First-principles data

Crystal & Symmetry & Functional & Result \\
\hline
Zr2Co3Ge & R-3m & r²SCAN & states at the Fermi level per eV per atom of its element (Zr 4d) 0.53; states at the Fermi level per eV per atom of its element (Co 3d) 0.67; states at the Fermi level per eV per atom of its element (Ge 4s) 0.051; states at the Fermi level per eV per atom of its element (Ge 4p) 0.18 \\
RhGeS3 & C2/m & r2SCAN+rVV10 shifted to the HSE06 gap & refractive index at 589 nm (at 11° from a) 2.37; refractive index at 589 nm (at 14° from c) 3.34; refractive index at 589 nm (along b) 3.44 \\
Ba4Y2Fe2O11 & Pmc2_1 & HSE & sizes of the largest moments within atomic spheres (Fe) 3.23 μB; sizes of the largest moments within atomic spheres (O) 0.18 μB \\
Nb2Cu2GeSi & P4mm & r²SCAN & plasma frequency 2.44 eV; rms Fermi velocity 4.42 ×10⁵ m/s; resistivity times mean free path 38.7 ×10⁻¹⁶ Ω m² \\